L21 NbNi2Ga | N12 | density of states within about 0.2 eV of the Fermi level: 0.575 states/eV per atom | mean Fermi velocity: 3.250 10⁵ m/s
β-MoGe2, under uniaxial strain of -0.8% in the [001] direction | DFT (PBEsol) | density of states within about 0.2 eV of the Fermi level: 0.212 states/eV per atom | mean Fermi velocity: 4.038 10⁵ m/s | energy relative to the unstrained cell: 0.979 meV/atom | uniaxial stress, positive in tension: -2.719 GPa